MgMo₂O₄ (magnesium molybdenum oxide) in Fd3̄m, 3 GPa by r2SCAN (remark: without LO-TO splitting) → highest optical phonon frequency at Γ 764 cm-1
BeZn₂Te₃ (beryllium zinc telluride) in P3m1, 1.5 GPa by r2SCAN (remark: without LO-TO splitting) → highest optical phonon frequency at Γ 475 cm-1
LiScNiSi in F-43m, +1.2% biaxial strain in the (001) plane by PBEsol (remark: without LO-TO splitting) → highest optical phonon frequency at Γ 458 cm-1
Rb₂TeS₂ in Cmc2₁, biaxial ε∥ = +3%, (001) plane by r2SCAN (remark: without LO-TO splitting) → highest optical phonon frequency at Γ 337 cm-1
SrCuAsF in P4/nmm by PBEsol (remark: without LO-TO splitting) → highest optical phonon frequency at Γ 289 cm-1
Ti-Sn compound Ti₃Sn in Pm3̄m by vdW-DF3-opt1 (remark: without LO-TO splitting) → highest optical phonon frequency at Γ 243 cm-1
KGeO₆I in P312, +2.4% axial strain along [11̄00] at fixed cross-section by r2SCAN (remark: without LO-TO splitting) → highest optical phonon frequency at Γ 709 cm-1
BaZnBO₃F in P6̄, biaxial ε∥ = +2%, (112̄0) plane by PBEsol (remark: without LO-TO splitting) → highest optical phonon frequency at Γ 1232 cm-1
LiRhS₂ (lithium rhodium sulfide) in P3̄m1 by PET-MAD-S 1.6+D3(BJ) (machine-learned potential) (remark: without LO-TO splitting) → highest optical phonon frequency at Γ 371 cm-1
CuPt in P4/mmm by EAM (force field) (remark: without LO-TO splitting) → highest optical phonon frequency at Γ 239 cm-1
La-Ni-Sn compound La₂Ni₃Sn in P6̄m2 by SevenNet-l3i5 (machine-learned potential) (remark: without LO-TO splitting) → highest optical phonon frequency at Γ 243 cm-1
Ba₂SrH₃O₃Br₃ in R3 by PBEsol (remark: doubtful: differences from other cells or methods may come from unequal k-meshes, smearings or other settings; without LO-TO splitting) → highest optical phonon frequency at Γ 3587 cm-1